DFT results

At the PBEsol on HSE06 geometries level, a Si dangling bond (backed by two Si and one O) with added OH (charge 0; 0.7 Å into the amorphous SiO2 from the Si/SiO2 interface at the channel's lower face; nearest its centre are O at 0.5 Å, H at 1.0 Å and Si at 1.3 Å) in a stack of La-doped HfO2/SiO2 bilayer on the Si(001) substrate (remark: atoms' shifts narrowly missed their lab check; one small model of the interface) shows an initial-state Si 2p binding-energy shift caused by the defect (one atom 1.3 Å from the defect's centre) of 0.30 eV, an initial-state O 1s binding-energy shift caused by the defect (one atom 2.3 Å from the defect's centre) of -0.02 eV, an initial-state Si 2p binding-energy shift caused by the defect (one atom 3.0 Å from the defect's centre) of -0.06 eV, an initial-state Si 2p binding-energy shift caused by the defect (one atom 3.2 Å from the defect's centre) of -0.06 eV, an initial-state O 1s binding-energy shift caused by the defect (one atom 3.4 Å from the defect's centre) of 0.13 eV and an initial-state O 1s binding-energy shift caused by the defect (one atom 3.6 Å from the defect's centre) of -0.04 eV.
At the PBEsol on HSE06 geometries level, a Si vacancy with added H (charge -1; 3.0 Å into the Si from the interface; nearest its centre are H at 0.6 Å, Si at 1.7 Å and Si at 2.1 Å) in a stack of SiO2/Si(001) stack (structure 3) (remark: atoms' shifts narrowly missed their lab check; one small model of the interface; atoms move off their sites) shows an initial-state Si 2p binding-energy shift caused by the defect (one atom 1.7 Å from the defect's centre) of 0.13 eV, an initial-state Si 2p binding-energy shift caused by the defect (one atom 2.1 Å from the defect's centre) of -0.47 eV, an initial-state Si 2p binding-energy shift caused by the defect (one atom 2.5 Å from the defect's centre) of -0.08 eV, an initial-state Si 2p binding-energy shift caused by the defect (one atom 2.7 Å from the defect's centre) of -0.35 eV, an initial-state Si 2p binding-energy shift caused by the defect (one atom 3.2 Å from the defect's centre) of 0.49 eV and an initial-state O 1s binding-energy shift caused by the defect (one atom 3.5 Å from the defect's centre) of -0.37 eV.
At the PBEsol on HSE06 geometries level, a Si vacancy with added 3 H (charge 0; spin moment 1 μB; 3.1 Å into the 4H-SiC from the interface at the Si face (0001) of 4H-SiC; nearest its centre are H at 1.0 Å, H at 1.0 Å and H at 1.1 Å) in a stack of SiO2 on the (0001) and (000-1) surfaces of 4H-SiC (remark: atoms' shifts narrowly missed their lab check; one small model of the interface) shows an initial-state Si 2p binding-energy shift caused by the defect (mean over 4 atoms 3.2 Å from the defect's centre, the lower in value of 2 sorts there) of -0.10 eV, an initial-state Si 2p binding-energy shift caused by the defect (one atom 3.2 Å from the defect's centre, the higher in value of 2 sorts there) of -0.04 eV, an initial-state Si 2p binding-energy shift caused by the defect (one atom 3.3 Å from the defect's centre) of -0.12 eV, an initial-state C 1s binding-energy shift caused by the defect (one atom 3.3 Å from the defect's centre) of 0.15 eV and an initial-state C 1s binding-energy shift caused by the defect (mean over 3 atoms 3.7 Å from the defect's centre) of 0.04 eV.
According to PBEsol on HSE06 geometries, an O vacancy (charge +2; 4.8 Å into the amorphous SiO2 from the interface; nearest its centre are O at 2.5 Å, O at 2.6 Å and Si at 2.6 Å) in a stack of amorphous Al2O3 on amorphous SiO2 (remark: atoms' shifts narrowly missed their lab check; one small model of the interface; atoms move off their sites) has an initial-state Si 2p binding-energy shift caused by the defect (one atom 3.9 Å from the defect's centre, the 2nd highest in value of 3 sorts there) of 1.00 eV, an initial-state Si 2p binding-energy shift caused by the defect (one atom 3.9 Å from the defect's centre, the highest in value of 3 sorts there) of 1.39 eV, an initial-state O 1s binding-energy shift caused by the defect (mean over 2 atoms 3.9 Å from the defect's centre) of 0.90 eV and an initial-state Si 2p binding-energy shift caused by the defect (one atom 4.0 Å from the defect's centre) of 0.93 eV.